Simulation summary

* interstitial C at the Σ3 (111)[1-10] symmetric tilt grain boundary in fluorite NiSi2, one solute atom per 0.88 nm²: RPBE (remark: not checked against measurements) change in ideal work of separation per segregant atom, Rice-Wang thermodynamic model, segregant at its most favourable site on either fracture surface (negative if embrittling) 0.07 eV